Computed values

compound	system	functional	remark	result
anatase TiO$_2$(001) hydroxylated to 4.7 terminal OH groups/nm²	Ti atom (in C4H12N2Ti; bonded to 2 N, and to 3 O of the surface) of the adsorbed product of the step O-H* + O-Ti(NMe2)3* → (O)2Ti(NMe2)2* + HNMe2 (earlier: Ti(NMe2)4 binds at O-H and loses NMe2 as HNMe2), coverage 0.78 per nm²	r2SCAN ΔSCF on r2SCAN+rVV10 geometries	its lab check passed, but had no case like this; the real surface's full reconstruction is left out; the product may have lower forms; less sure for a transition metal in a compound	Ti 2p3/2 relative binding energy (substrate line set to zero) -1.16 eV; Ti 2p3/2 BE shift from the substrate line (initial-state part only) -1.16 eV; final-state (screening) contribution to the Ti 2p3/2 binding energy shift from the substrate line 0.00 eV
bare Ru(0001) surface	tricarbonyl(2,3-dimethylbutadiene)ruthenium adsorbed, 1.01 nm² cell	transition-state theory on optB88-vdW//r2SCAN+rVV10	not checked against measurements	molecular desorption activation energy from the local Arrhenius slope at 250 °C 3.21 eV; log10(k$_{des}$/s⁻¹) for molecular desorption at 150 °C -17.4; log10(k$_{des}$/s⁻¹) for molecular desorption at 250 °C -10.1; log10(k$_{des}$/s⁻¹) for molecular desorption at 350 °C -5.1; log10(k$_{des}$/s⁻¹) for molecular desorption at 450 °C -1.6
gaseous Rh(CO)(NO)	name: carbonyl(nitrosyl)rhodium	ωB97M-V//ωB97X-D3(BJ)	-	positive-ion energy change on relaxing from the neutral's geometry -0.33 eV
Si(111) terminated with one H per outermost Si atom	etch step (*Si)GeH3 + HF(g) → *SiH + GeH3F(g) (HF breaking the last Ge-Si back bond), 1.15 nm² cell	RPBE//r2SCAN+rVV10	r2SCAN+rVV10 missed its lab check on barriers	barrier height measured from the adsorbed state 1.90 eV; transition-state energy relative to the separated reactants 1.91 eV; reverse activation barrier relative to the adsorbed products 2.07 eV
gaseous SnCp2	name: bis(cyclopentadienyl)tin	binary-encounter-Bethe (BEB) theory on Hartree-Fock orbitals with an ωB97M-V threshold	not checked against measurements	peak total electron-impact ionisation cross-section 26.4 Å²; electron energy at the ionization cross section maximum 68 eV
a-InGaZnO$_4$ (cooling rate 3 K/ps)	Zn atom (neighbours O at 1.93, 1.99 and 2.00 Å; H at 1.66 Å; nearest metal Zn at 2.58 Å; 1.66 Å from the defect) at an O vacancy holding one H (charge -1; as H on metal; the missing O was bonded to 1 In, 1 Ga and 1 Zn; nearest metals In at 1.7 Å, Ga at 1.8 Å, Zn at 2.1 Å, Zn at 2.8 Å and Ga at 3.1 Å)	LAK on r2SCAN geometries	such values missed their lab check; a learned potential made the glass; metals trap two of the electrons, and in HSE06 such forms are almost never as stable as charge +1	⁶⁷Zn quadrupole coupling C_Q (eQV_zz/h) 15.0 MHz; η$_Q$ 0.49
SiH3(NMe2) adsorbed on a free sheet of graphene	coverage 0.77 per nm², intact	r2SCAN+rVV10	-	surface deformation energy 0.00 eV; E$_{def}$(adsorbate) 0.00 eV; interaction energy between the deformed adsorbate and the deformed surface -0.46 eV; nonlocal correlation contribution to the adsorption energy (dispersion) -0.29 eV
rutile TiO2	(001) film clamped to the lattice of RhO2, space group P42/mnm, the ideal rutile cell's axes a ≤ b, single domain at 0 K and fixed strain	DFT (LDA)	the same calculation in r2SCAN+rVV10 missed its lab check; undoped rutile TiO2 comes out much too soft	directionally averaged static relative permittivity ε$_r$ 164; static k value in the film thickness direction 205; static dielectric constant along a 143; b-axis static dielectric constant 143; static relative permittivity along the c axis 205
dissociation of adsorbed CHOH into adsorbed CH and OH on the Si-terminated TaSi$_2$(10$\bar{1}$2) surface	-	harmonic transition-state theory on rev-vdW-DF2	this method missed its lab check on barriers	log10 of the reverse rate constant in s⁻¹ at 300 °C, per site at unit coverages -6.4
GaAs (space group F-43m) doped with 6.9×10²⁰ cm⁻³ Ge occupying 3.12% of the As sublattice	periodic array of neutral dopants, at the undoped r2SCAN lattice, no spin-orbit coupling	HSE06 on r2SCAN geometries	not checked against measurements	doped-to-undoped band velocity ratio at the Fermi surface, corrected for supercell band folding 1.02; unfolded spectral weight at the Fermi wave vector k$_F$ 88 %; fraction of the band's weight on germanium at the Fermi surface 7.2 %; site-projected band weight at the Fermi surface (replaced atom, before doping) 2.3 %
amorphous InGaZn$_4$O$_7$ with an amorphous Al$_2$O$_3$ overlayer	Al atom (bonded to 4 O at 1.74 to 1.96 Å; 1.7 Å from the defect's centre; 3.4 Å into the amorphous Al2O3 from the interface) at an O vacancy (charge 0; 5.1 Å into the amorphous Al2O3 from the interface) in a stack	PBEsol ΔSCF on HSE06 geometries	atoms' shifts narrowly missed their lab check; one small model of the interface; the frozen core made Al's shifts 12% off in test molecules	E$_B$(Al 2p, with defect) − E$_B$(Al 2p, same atom without defect) -0.48 eV; initial-state component of the Al 2p CLS vs. the same atom in the defect-free cell 0.09 eV; final-state (screening) contribution to the Al 2p binding energy shift relative to the same atom in the defect-free structure -0.57 eV
gas-phase reaction Co(iPr-amd)2 → CoH(iPr-amd) + CH3CH(CH3)NC(CH3)NC(CH3)CH3	iPr-amd: N,N'-diisopropylacetamidinate	RPBE//PBE0-D3(BJ)	not checked against measurements	ΔH$_{rxn}$ at 298 K 170.0 kJ/mol
I adsorbed on clean Cu(111), coverage 1.5 nm⁻²	reaction HI(g) → I(surface) + 1/2 H2(g), 0.66 nm² cell	RPBE//r2SCAN+rVV10	r2SCAN+rVV10 missed its lab check	ΔE$_r$ averaged over coverage from 0 to this value -1.14 eV
cyclo-[CH$_2$CH$_2$CH$_2$CH$_2$CHCH] on Si-terminated Mo$_3$Si(110)	-	optB88-vdW//rev-vdW-DF2	the same calculation in rev-vdW-DF2 missed its lab check	energy of adsorption (negative = exothermic) -0.70 eV; energy of formation from CH$_4$(g) and H$_2$(g) 4.51 eV
(31$\bar{4}$2) twin grain boundary in WC-structured TaN	-	LAK + Landauer transport	the same calculation in r2SCAN missed its lab check on pure metals' clean boundaries; a lower structure may exist; sensitive to the cell, as the crystal has few channels	Sharvin-corrected specific resistance 152 fΩ m²; average reflection probability R 80.6 %; area-normalized Landauer conductance 0.005289 ×10¹⁵ S/m²
amorphous In-Ga-Zn oxide (In:Ga:Zn = 4:2:3)	O atom (bonded to 2 In and 2 Ga; 2.77 Å from the defect) at an O vacancy holding one H (charge +1; as H on metal; the missing O was bonded to 3 In and 1 Zn; nearest metals In at 2.1 Å, In at 2.3 Å, Zn at 2.3 Å, In at 2.4 Å and Zn at 3.2 Å)	DFT (r2SCAN)	such values missed their lab check; a learned potential made the glass	oxygen-17 quadrupolar coupling C_Q 1.97 MHz; η$_Q$ 0.56
quartz-type GeO$_2$	$\mathrm{Hf_{Ge}}$ center, in its lowest form at each charge	HSEsol	the supercell may bias an open shell's anisotropy; not checked against measurements	dΔE_f/dε for (001) in-plane biaxial strain (positive in tension), q = +1, ε$_F$ = 0 at the VBM -36 meV/%; strain derivative of the defect formation energy for uniaxial stress along [100] (tensile strain positive), charge state +1, E$_F$ at the VBM, minimum over defect orientations -33 meV/%; max ∂E$_{form}$/∂ε for [100] uniaxial stress, tension positive, maximum taken over orientations, charge state q = +1, ε$_F$ = VBM 22 meV/%
substitutional F atom in the topmost atomic layer of the stepped Rh(211) surface	F relaxes off the site	RPBE on rescaled rev-vdW-DF2 geometries	the same calculation in rev-vdW-DF2 missed its lab check on pure metals	substitutional formation energy E$_f$ (μ_F from gaseous HF minus 1/2 H$_2$, μ_Rh from bulk solid Rh) 0.19 eV; energy of segregation from the corresponding site 4.5 Å deep to this site (negative if favorable) -3.68 eV
amorphous gallium zinc oxide with an atomic Ga:Zn ratio of 2:1	Ga atom (neighbours O at 1.84, 1.85 and 1.97 Å; nearest metal Zn at 2.80 Å; 2.26 Å from the defect) with the most spin in its sphere at an O vacancy (charge +1; the missing O was bonded to 2 Ga and 2 Zn; nearest metals Ga at 2.2 Å, Ga at 2.3 Å, Zn at 2.4 Å, Zn at 2.6 Å and Ga at 3.5 Å)	HSE06 on r2SCAN geometries	not checked against measurements; a learned potential made the glass; this method's Ga and In couplings were 30 to 70% too small in two measured radicals; the isotropic part lacks core polarization; this form is never the stable one in HSE06	A$_{iso}$(⁶⁹Ga) 2231 MHz; smallest-magnitude ⁶⁹Ga A-tensor principal value 2159 MHz; principal ⁶⁹Ga HFCC (middle in magnitude) 2162 MHz; principal value of A(⁶⁹Ga) with the largest magnitude 2373 MHz
clean (100)-oriented TiN surface	O atom (in C2F3O2; bonded to C, and to Ti of the surface; one of 2 alike) of reacted CF3COOH (split into C2F3O2 (on Ti) and H (on N)), coverage 0.86 per nm²	RPBE ΔSCF on r2SCAN+rVV10 geometries	not checked against measurements; other products may be lower	O 1s binding energy plus the adsorbate-free surface's work function minus the 1s binding energy of O bonded to C in gaseous CF$_3$COOH -4.52 eV
amorphous mixed oxide of indium, gallium and zinc in the atomic proportions 1:2:1	Zn atom (bonded to 4 O; 3.59 Å from the defect) at an O vacancy (charge 0; the missing O was bonded to 3 Ga; nearest metals Ga at 1.6 Å, Ga at 1.6 Å, Ga at 2.4 Å, Ga at 3.2 Å and Zn at 3.4 Å)	LAK on r2SCAN geometries	such values missed their lab check; a learned potential made the glass	⁶⁷Zn quadrupole coupling C_Q (eQV_zz/h) 12.1 MHz
gaseous silicon tetrafluoride (SiF4)	Si atom (bonded to 4 F), isolated molecule	HSE06 ΔSCF on r2SCAN+rVV10 geometries	-	vacuum-referenced Si 2p3/2 core-level binding energy calibrated against one experimental peak 111.97 eV; ΔBE(Si 2p3/2) vs. gas-phase SiH$_4$ (reference Si bonded to 4 H) 4.87 eV
cyclo[CH(O)CHCHCHCH]* → CHCHCHCHCHO* on Co(0001)	-	r2SCAN+rVV10//rev-vdW-DF2	the same calculation in rev-vdW-DF2 missed its lab check	barrier height from the adsorbed reactant to the transition state 0.67 eV
amorphous mixed oxide of indium, gallium and zinc in the atomic proportions 1:1:2	Zn atom (bonded to 4 O; to 5 O without the defect; 3.67 Å from the defect) at interstitial H (charge -1; as a hydroxyl; nearest metals Zn at 2.4 Å, Ga at 2.6 Å, Ga at 2.7 Å, Zn at 3.0 Å and Ga at 3.0 Å)	DFT (r2SCAN)	such values missed their lab check; a learned potential made the glass; metals trap two of the electrons, and in HSE06 such forms are almost never as stable as charge +1	⁶⁷Zn quadrupole coupling C_Q (eQV_zz/h) -29.4 MHz; η$_Q$ 0.60